1. ordered ZnSe0.25S0.75 (space group #215), phosphorus substituting for selenium, ordered phase of the alloy: r2SCAN distance from the P atom to its nearest neighbour, Zn (charge 0) 2.31 Å, displacement of the P atom from the lattice site (charge 0) 0.03 Å